r2SCAN gives Y2Ni9B (P6/mmm) a bulk modulus K of 168 GPa.
r2SCAN gives TcCu49Ge6 (Pm) a bulk modulus K of 157 GPa.
r2SCAN predicts that Mg3ZnO4 (Pmmm, No. 47) has a bulk modulus K of 173 GPa.
r2SCAN predicts that BeAl2C2 (I-42d, No. 122) has a bulk modulus K of 178 GPa.
r2SCAN+U+rVV10 predicts that Y2V2Si3O12 (C2/c) has a bulk modulus K of 143 GPa.
r2SCAN+rVV10 predicts that CsPdGa2 (R-3m) has a bulk modulus K of 40 GPa.
r2SCAN predicts that rhenium disilicide (I4/mmm, No. 139) has a bulk modulus K of 242 GPa.
r2SCAN gives kesterite copper zinc tin selenide a bulk modulus K of 64 GPa.
r2SCAN gives Li8Ti16B40H2Cl (R-3m, No. 166) a bulk modulus K of 155 GPa.
r2SCAN gives LiNi16Ge15 (Pm, No. 6) a bulk modulus K of 141 GPa.
r2SCAN+rVV10 predicts that Y3Ge5Br (Pmmn, No. 59) has a bulk modulus K of 66 GPa.
r2SCAN predicts that Sr14Ni7O27 (Immm, No. 71) has a bulk modulus K of 121 GPa.